With r2SCAN, we obtain for Sc4InSnN (Cmcm) an elastic constant (C44) of 26.7 GPa, an elastic constant (C55) of 67.9 GPa and an elastic constant (C66) of 27.3 GPa.